Computed values

r²SCAN+rVV10 gives RbH₂SBr in No. 51 a computed smallest direct gap of 4.62 eV. DFT-r2SCAN predicts that the (010) face of RhAsS in No. 29 (outermost layer S, subsurface Rh, from the bulk band edges) has an E_vac − E_CBM of 4.50 eV. DFT-r2SCAN gives the (110) face of Co₂Ni in No. 63 (outermost layer CoNi, subsurface 2 Co) a direction-averaged surface stress (tensile positive) of 1.8 N/m. DFT-r2SCAN predicts that a neutral O vacancy in SrGeTeO6 in P312 (O-rich) has an E_f (unrelaxed) of 4.24 eV and a total moment difference (final − initial) of 0.0 μB.